MACE-MPA-0 (machine-learned potential) gives substitutional nitrogen on the carbon site in ZnAuTi₄C₂ (P6̄m2) (substitution level 1/8) a substitution energy of -1.8 eV.
r2SCAN predicts that substitutional oxygen on the nitrogen site (next to 1 Hf and 5 Ti) in ordered Hf₀.₅Ti₂.₅N₂ (P1̄) (substitution level 1/12) has a substitution energy of -1.2 eV.
r2SCAN+D4 predicts that substitutional tellurium on the antimony site (next to 4 Al) in ordered Ga₀.₂₅Al₀.₇₅Sb (Amm2) (substitution level 1/16) (remark: doubtful: it includes the strain energy of another functional's geometry) has a substitution energy of 0.6 eV.
vdW-DF2 predicts that substitutional arsenic on the selenium site (next to 1 Cd and 3 Hg) in ordered Cd₀.₅Hg₀.₅Se₀.₇₅Te₀.₂₅ (P3m1) (substitution level 1/12) (remark: doubtful: it includes the strain energy of another functional's geometry) has a substitution energy of 1.4 eV.
PBEsol gives substitutional zinc on the iridium site in L10 IrV (P4/mmm) (substitution level 1/16) a substitution energy of 0.7 eV.
HSE06 gives substitutional calcium on the silver site in Ga₃AgAs₂Se₂ (P4̄m2) (substitution level 1/4) (remark: doubtful: it includes the strain energy of another functional's geometry) a substitution energy of -2.0 eV.
r2SCAN+D3(BJ) gives P substituting for Te in Mg2CdHgTe4 (I-4) (1 in 16) (remark: doubtful: it includes the strain energy of another functional's geometry) a substitution energy of 1.8 eV.
r2SCAN+SOC gives substitutional tellurium on the arsenic site in ordered AlP₀.₂₅As₀.₅Sb₀.₂₅ (Amm2) (substitution level 1/12) (remark: doubtful: it includes the strain energy of another functional's geometry) a substitution energy of 1.2 eV.
vdW-DF2 predicts that substitutional phosphorus on the sulfur site (next to 3 Pt) in PtSn₂S₂Se₄ (P3m1) (substitution level 1/8) has a substitution energy of 0.6 eV.
r2SCAN gives substitutional calcium on the lanthanum site (next to 4 Pd and 8 Si) in PdLa₂Si₃ (Fmmm) (substitution level 1/8) a substitution energy of 0.7 eV.
HSE06 predicts that substitutional silicon on the germanium site in CaGeP₂O₈ (C2/c) (substitution level 1/4) has a substitution energy of -3.1 eV.
PBEsol gives substitutional sodium on the rubidium site (site 2 of 2) in SnThRb₂S₄ (P2/m) (substitution level 1/8) a substitution energy of 0.6 eV.
SevenNet-0 (machine-learned potential) predicts that substitutional gadolinium on the yttrium site in Pd₅YTe (P4/mmm) (substitution level 1/4) has a substitution energy of 0.1 eV.
r2SCAN+SOC gives K substituting for Rb in RbMo3S3 (P63/m) (1 in 4) a substitution energy of 0.1 eV.
r2SCAN+D3(BJ)-ATM gives substitutional tin on the aluminum site in AlGa₂Sr (Pnma) (substitution level 1/8) (remark: doubtful: it includes the strain energy of another functional's geometry) a substitution energy of 0.0 eV.
PET-MAD-S 1.6 (machine-learned potential) gives substitutional arsenic on the silicon site in Ga₂LaSi₂ (P3̄m1) (substitution level 1/18) a substitution energy of -0.8 eV.
PBEsol gives substitutional silver on the copper site in Cu₂Ir (P3̄m1) (substitution level 1/18) a substitution energy of 0.4 eV.
r2SCAN gives substitutional yttrium on the platinum site in Cr3Si-type PtNb₃ (substitution level 1/8) a substitution energy of 3.8 eV.
SevenNet-0+D3(BJ) (machine-learned potential) gives substitutional nitrogen on the sulfur site in 2H-SnS₂ (P3̄m1) (substitution level 1/18) a substitution energy of 2.4 eV.
HSE06 predicts that substitutional nickel on the cadmium site in rock-salt CdSe (substitution level 1/16) (remark: doubtful: it includes the strain energy of another functional's geometry) has a substitution energy of 0.9 eV.
r2SCAN+D3(BJ) gives substitutional platinum on the zirconium site in V₂ZrO₇ (Pa3̄) (substitution level 1/4) a substitution energy of 10.3 eV.
LDA gives substitutional strontium on the calcium site (next to 3 Ir and 10 Sn) in Sn₄IrRuCa₂ (Amm2) (substitution level 1/8) (remark: doubtful: it includes the strain energy of another functional's geometry) a substitution energy of 0.2 eV.
PBEsol gives substitutional gallium on the boron site in Ir₅Mg₂B₂Ge (P4/mbm) (substitution level 1/8) a substitution energy of 2.2 eV.
MS-PBEl predicts that substitutional silicon on the carbon site in AlZr₃C₂ MAX phase (P6₃/mmc) (substitution level 1/16) (remark: doubtful: it includes the strain energy of another functional's geometry) has a substitution energy of 2.8 eV.
MACE-MPA-0 (machine-learned potential) gives substitutional gold on the niobium site in β-W-type InNb₃ (substitution level 1/24) a substitution energy of 0.1 eV.
PET-OMat-S (machine-learned potential) predicts that substitutional selenium on the tellurium site in Hf₃Te (P1) (substitution level 1/8) has a substitution energy of -0.7 eV.
HSE06 gives substitutional gold on the ruthenium site in RuMoNb₆ (I4/mmm) (substitution level 1/4) a substitution energy of 1.3 eV.
BLYP predicts that substitutional zirconium on the titanium site in Nb₂TiC₂ (C2/c) (substitution level 1/6) (remark: doubtful: it includes the strain energy of another functional's geometry) has a substitution energy of 0.2 eV.
PET-OMat-S (machine-learned potential) gives substitutional tantalum on the zirconium site (12-fold site) in Zr₆SiSb₂ (P31m) (substitution level 1/18) a substitution energy of 0.6 eV.
HSE06 gives S substituting for Te in ScPd5Te (P4/mmm) (1 in 4) a substitution energy of 0.7 eV.
r2SCAN predicts that substitutional strontium on the lanthanum site in La₂MgGeO₆ (R3̄) (substitution level 1/6) has a substitution energy of 3.9 eV.
PBEsol predicts that substitutional tantalum on the titanium site in Al₄ZnNi₂Ti (I4/mmm) (substitution level 1/4) (remark: doubtful: it relaxed to a cell whose proportions differ from the given one's by over 8%) has a substitution energy of 0.4 eV.